MgCN2 [C2/m] / HSE06 / computed least direct gap 4.82 eV
W3O5 [Pnma, no. 62] / r2SCAN / energy of formation -1.89 eV per atom
SrAg2F4 [I4/mcm] / r2SCAN+rVV10 / energy of formation -2.42 eV per atom
Be2AlO2N [R3m] / r2SCAN / bulk modulus 237 GPa
SiSeF8 [P3, no. 143] / r2SCAN+rVV10 / computed least direct gap 6.24 eV
Ag2MnSe3S [P1, no. 1] / r2SCAN+rVV10 / density 5.78 g/cm³ / energy above competing phases 23 meV/atom / cohesive energy 3.36 eV/atom / states at Fermi level 0.26 per eV per atom
Al4Ge3 [P-4, no. 81] / r2SCAN / energy of formation 0.03 eV per atom
BiPd2ZrS6 [Pm, no. 6] / r2SCAN+rVV10 / density 5.40 g/cm³ / energy above competing phases 74 meV/atom / cohesive energy 4.37 eV/atom / states at Fermi level 0.03 per eV per atom
LiBaLa5Mo2Tc3O18 [P1] / HSE06 / volume 12.8 Å³ per atom
Ba2BiInO6 [Fm-3m, no. 225] / r2SCAN / bulk modulus 131 GPa
Li2Ti5Se8 [C2/m, no. 12] / r2SCAN / energy above competing phases 11 meV/atom / states at Fermi level 0.16 per eV per atom
1T-SnSe2 [P-3m1] / r2SCAN+rVV10 / bulk modulus 33 GPa
PrNd3 [I4/mmm, no. 139] / r2SCAN / bulk modulus 33 GPa
ZrCo4Cd [F-43m, no. 216] / r2SCAN / net moment 0.97 μB per atom
Nb2Fe3Zn [P6_3/mmc, no. 194] / r2SCAN+rVV10 / volume 13.6 Å³ per atom
Cu2Ge2O5 [R-3m, no. 166] / r2SCAN / density 5.08 g/cm³ / energy above competing phases 373 meV/atom / cohesive energy 4.32 eV/atom / states at Fermi level 0.23 per eV per atom
AcPdO3 [Pnma, no. 62] / r2SCAN / density 9.35 g/cm³ / energy above competing phases 24 meV/atom / cohesive energy 5.38 eV/atom / states at Fermi level 0.35 per eV per atom
GaCrMoTe4 [P-1, no. 2] / r2SCAN+rVV10 / energy of formation -0.22 eV per atom
BaSrIn2Se5 [Cmcm, no. 63] / r2SCAN / volume 33.0 Å³ per atom
La3Hf4N3 [P-3, no. 147] / r2SCAN / volume 20.5 Å³ per atom
Zr6O2N [Pnnm, no. 58] / r2SCAN / computed band gap 0.00 eV
W2Re10C7 [P6_3/mmc, no. 194] / r2SCAN / shear modulus 285 GPa / Young's modulus 697 GPa
Pt4CuSb3 [R-3m] / PET-MAD, harmonic, on a structure that the potential relaxed and DFT didn't / lowest optical phonon at Γ (negative if imaginary) by a learned potential 4 cm⁻¹ / highest phonon at Γ without the LO shift by a learned potential 222 cm⁻¹ / lowest phonon among the waves that double the cell (negative if imaginary) by a learned potential -42 cm⁻¹ / most imaginary phonon (negative, or 0 if there is none) by a learned potential -42 cm⁻¹ / top of the phonon spectrum by a learned potential 238 cm⁻¹
Co3NiAlSi3(112) surface [P1, no. 1], spin-unpolarized / r2SCAN / surface energy 2.27 J/m²
AlCrO4F [P6_3/mmc, no. 194] / r2SCAN+rVV10 / volume 13.1 Å³ per atom
magnesium selenide [P4/nmm, no. 129] / r2SCAN+rVV10 / density 3.61 g/cm³ / cohesive energy 3.58 eV/atom [lab value: MgSe (phase not stated): cohesive energy = 662 kJ/mol (heats of formation); MgSe (rock salt, Fm-3m): density = 4.21 g/cm³]
NiPd6In [Fm-3m, no. 225] / r2SCAN / shear modulus 47 GPa / Young's modulus 129 GPa
YBiCoO6 [Pna2_1, no. 33] / r2SCAN+U+rVV10 / density 7.15 g/cm³ / energy above competing phases 112 meV/atom
MnTiO4 [Cmmm] / r2SCAN+U / volume 9.9 Å³ per atom
Sc2ZrTaN5 [Cm] / r2SCAN / energy of formation -1.78 eV per atom
GeSb2Po2Te2 [R-3m, no. 166] / r2SCAN+rVV10 / computed band gap 0.00 eV
Au8Sb6Se17 [P-1, no. 2], spin-unpolarized / r2SCAN+rVV10 / volume 27.1 Å³ per atom